DFT results

r²SCAN+rVV10 gives Ca5Sb2Te2 (space group Cmce) a bulk modulus of 40 GPa.
r2SCAN gives SrRu<sub>2</sub>As<sub>2</sub> (space group No. 139) a bulk modulus of 84 GPa.
r2SCAN gives YHf<sub>2</sub>Cu<sub>2</sub> (space group No. 139) a bulk modulus of 104 GPa.
r2SCAN predicts that Nb<sub>6</sub>C<sub>5</sub>N (space group No. 12) has a bulk modulus of 306 GPa.
r2SCAN gives LaPtTe (space group No. 62) a bulk modulus of 63 GPa.
r2SCAN gives Cu3Si (space group Pmmn) a bulk modulus of 163 GPa.
r2SCAN predicts that Sc<sub>3</sub>InO<sub>6</sub> (space group No. 148) has a bulk modulus of 177 GPa.
r²SCAN+rVV10 predicts that Rb<sub>2</sub>InGaTe<sub>4</sub> (space group No. 121) has a bulk modulus of 21 GPa.
r²SCAN+U predicts that Cs2CuO2 (space group Immm) has a bulk modulus of 26 GPa.
r²SCAN+rVV10 predicts that Th<sub>2</sub>CBr<sub>2</sub> (space group No. 166) has a bulk modulus of 42 GPa.
r2SCAN predicts that MgAgAs (space group No. 216) has a bulk modulus of 75 GPa.
r2SCAN predicts that In<sub>3</sub>AlS<sub>6</sub> (space group No. 146) has a bulk modulus of 87 GPa.
r2SCAN predicts that TiBeGe (space group No. 194) has a bulk modulus of 133 GPa.
r2SCAN gives SrNiSi<sub>3</sub> (space group No. 107) a bulk modulus of 97 GPa.
r²SCAN+D4 predicts that Dy2Al2TeSe5 (space group Amm2) has a bulk modulus of 79 GPa.
r²SCAN+U gives Li<sub>6</sub>NiV<sub>2</sub>O<sub>6</sub>F<sub>3</sub> (space group No. 162) a bulk modulus of 110 GPa.
r2SCAN gives Ta<sub>8</sub>WRe<sub>3</sub>Au<sub>12</sub> (space group No. 99) a bulk modulus of 195 GPa.
r2SCAN predicts that CaNb2O4 (space group Pbcm) has a bulk modulus of 167 GPa.
r²SCAN+U gives BaCu<sub>3</sub>Sn<sub>4</sub>O<sub>12</sub> (space group No. 204) a bulk modulus of 194 GPa.
r2SCAN gives RuCuZn<sub>4</sub> (space group No. 38) a bulk modulus of 139 GPa.
r2SCAN gives KFeOS (space group No. 63) a bulk modulus of 39 GPa.
r²SCAN+rVV10 predicts that LiBSe<sub>2</sub> (space group No. 122) has a bulk modulus of 60 GPa.
r2SCAN gives Ta<sub>2</sub>Zn<sub>3</sub>Al<sub>14</sub>Si (space group No. 123) a bulk modulus of 106 GPa.
r²SCAN+rVV10 predicts that Lu<sub>2</sub>ZrS<sub>5</sub> (space group No. 15) has a bulk modulus of 70 GPa.
r2SCAN gives BaSrF4 (space group P4/mmm) a bulk modulus of 67 GPa.
r²SCAN+rVV10 predicts that bismuth phosphide (space group No. 160) has a bulk modulus of 51 GPa.
r2SCAN gives V2Cr2C3 (space group Cmcm) a bulk modulus of 249 GPa.
r²SCAN+rVV10 predicts that CdGa<sub>6</sub>As<sub>4</sub>Se<sub>4</sub> (space group No. 216) has a bulk modulus of 59 GPa.
r2SCAN gives Pb<sub>3</sub>Re<sub>3</sub>O<sub>11</sub> (space group No. 201) a bulk modulus of 134 GPa.
r2SCAN predicts that HfGeCl<sub>6</sub> (space group No. 146) has a bulk modulus of 10 GPa.
PBEsol gives ScMgCuAu (space group F-43m) a bulk modulus of 99 GPa.
r2SCAN gives GeSi<sub>7</sub> (space group No. 215) a bulk modulus of 94 GPa.